Calculated properties

DFT (PBEsol) gives Ba1 O6 Pb1 Ti2 (space group #38) a calculated band gap of 2.2 eV.
PBE+D3(BJ) predicts that Cl5 La2 Na2 Sb1 (space group #139) (at 4 GPa) has a change in volume of -13.23 %.
DFT (PBEsol) predicts that Mn2AuAl (space group Pmmm) (+1.5% biaxial strain in the (001) plane) has a lattice constant a of 2.844 Å, a lattice constant b of 3.759 Å, a lattice constant c of 5.367 Å, a density of 9.662 g/cm³, a mean distance to the nearest neighbour of 2.632 Å and a shortest distance from Au to its first shell of neighbours of 2.684 Å.
DFT (r2SCAN) gives ordered Ga0.75Al0.25As0.25P0.5Sb0.25 (space group #38) a volume of 23 Å³ per atom.
SevenNet-l3i5 (machine-learned potential) gives C1 Ge2 Si2 Zr1 (space group #44) a lowest optical phonon at the zone centre (negative if imaginary) of 76.64 cm⁻¹.
Tersoff (force field) gives C1 Si7 (space group #156) (-0.8% uniaxial strain along [11-20]) an energy relative to the unstrained cell of 0.432 meV/atom and a uniaxial stress, positive in tension of -0.995 GPa.
HSE06@PBE gives a two-dimensional crystal of S1 Se1 W1 (+1.6% biaxial strain in its plane) a calculated smallest direct gap of 1.987 eV.
DFT (LDA) predicts that Co1 Hf1 Si1 (space group #216) (-0.75% biaxial strain in the (110) plane) has a density of states within about 0.2 eV of the Fermi level of 1.678 states/eV per atom, a mean Fermi velocity of 1.622 10⁵ m/s, a spin polarisation near the Fermi level of -11.46 % and a largest spin moment on one atom of 0.287 μB.
GFN1-xTB (tight binding) predicts that In3Ga2BN6 (space group P3m1) (at 5 GPa) has a volume of 13 Å³ per atom.
GFN1-xTB (tight binding) gives ordered Si0.5Ge0.5 (space group #45) (+2.4% biaxial strain in the (001) plane) a density of states within about 0.2 eV of the Fermi level of 0.060 states/eV per atom, an energy relative to the unstrained cell of 10.43 meV/atom and a mean in-plane stress, positive in tension of 3.048 GPa.
PET-OMat-S (machine-learned potential) gives Co8 Ir1 Ta2 Zr1 (space group #8) a lowest optical phonon at the zone centre (negative if imaginary) of 88.87 cm⁻¹.
PET-MAD-S 1.6+D3(BJ) (machine-learned potential) predicts that Ge1 Se2 (space group #72) has a volume of 29 Å³ per atom.
PET-OMat-S (machine-learned potential) predicts that ordered AlP0.25As0.5Sb0.25 (space group #25) has an elastic Debye temperature of 375.7 K.
DFT (r2SCAN) predicts that Ti3NbSi2Ge2 (space group Pmmm) (at 16 GPa) has a volume of 14 Å³ per atom.
DFT (LDA) gives α′-CoFe a density of states within about 0.2 eV of the Fermi level of 0.893 states/eV per atom, a spin polarisation near the Fermi level of -69.65 % and a largest spin moment on one atom of 2.527 μB. Measurements on it find an ordered moment of 2.9 μB (for Fe, ordered alloy, neutron diffraction and magnetometer).
PET-OMat-S (machine-learned potential) predicts that Ta2W3CN4 (space group P-6m2) (-1% biaxial strain in the (11-20) plane) has a volume of 11 Å³ per atom.
DFT (PBE) gives TlTe (space group I4/mcm) (-1% biaxial strain in the (100) plane) a lattice constant c of 6.138 Å, a density of 8.131 g/cm³, a mean distance to the nearest neighbour of 3.284 Å, a shortest distance from Tl to its first shell of neighbours of 3.503 Å, a longest distance from Tl to its first shell of neighbours of 3.825 Å and a strain normal to the (100) plane of 1.068 %. In the lab, unstrained TlTe (tetragonal, I4/mcm) shows a = 12.94, c = 6.158 Å and a density of 8.42 g/cm³.
DFT (PBEsol) gives ordered Zr0.25Ti0.75O2 (space group #8) (+3% biaxial strain in the (010) plane) a mean electron mass of 0.82 electron masses.
DFT (PBEsol) gives full-Heusler FeCo2In (remark: doubtful) a density of states within about 0.2 eV of the Fermi level of 0.330 states/eV per atom and a spin polarisation near the Fermi level of 26.44 %.
HSE06@PBE predicts that Ge1 O6 Si2 (space group #21) (+2.4% biaxial strain in the (100) plane) has a calculated band gap of 6.1 eV.
MACE-MPA-0 (machine-learned potential) gives Co1 Pd1 (space group #156) (+1.5% uniaxial strain along [1-100]) an energy relative to the unstrained cell of 1.798 meV/atom and a uniaxial stress, positive in tension of 2.838 GPa.
GW (G0W0 from PBE) gives ordered InCl0.5Br0.5 (space group #123) a calculated smallest direct gap of 2.016 eV.
DFT (PBEsol) gives Hg2Ta2O7 (space group Fd-3m) a density of 10.13 g/cm³, a mean distance to the nearest neighbour of 2.053 Å, a lattice constant a of 10.47 Å and a mean distance from the Hg site to its 2 nearest neighbours of 2.267 Å.
optB86b-vdW predicts that Li2 Mg1 O4 Zr1 (space group #119) (+1.6% uniaxial strain along [001]) has an energy relative to the unstrained cell of 0.557 meV/atom and a uniaxial stress, positive in tension of 1.510 GPa.